formula	symmetry	system	functional	remark	result
hexagonal lanthanum oxide	P-3m1, #164	Ru in an interstitial position (Ru_i)	r2SCAN	-	QTAIM charge of the Ru atom with the defect in the +6 charge state 2.03 e; QTAIM charge of the Ru atom with the defect in the +5 charge state 2.02 e; QTAIM charge of the Ru atom with the defect in the +3 charge state 1.34 e; QTAIM charge of the Ru atom with the defect in the +2 charge state 0.99 e; QTAIM charge of the Ru atom with the defect in the +1 charge state 0.64 e; QTAIM charge of the Ru atom with the defect in the 0 charge state 0.33 e
GeSi3	P-4m2, #115	substitutional Ru impurity at the Si site (RuSi), an ordered alloy, on the 1c site with 4 Si neighbours at a mean 2.36 Å	r2SCAN	may be far off, from a poor partition	QTAIM charge of the Ru atom with the defect in the 0 charge state -1.30 e
tetragonal BaTiO3	P4mm	Ru on Ti's site	r2SCAN	the perfect host is probably unstable at 0 K	QTAIM charge of the Ru atom with the defect in the -2 charge state 1.35 e
Ru(0001) with an adatom	-	added Ru atom (originally bonded to 3 Ru) carrying 5 CO, 1.57 nm² cell	r²SCAN+rVV10	a state may be metastable; its electronic state is in doubt	Ru Bader charge 0.75 e; total net charge on the ligands (Bader) -1.94 e; outward displacement of the Ru atom 0.57 Å; minimum Ru-surface bond length 2.74 Å; number of surface atoms still bonded to the Ru atom 2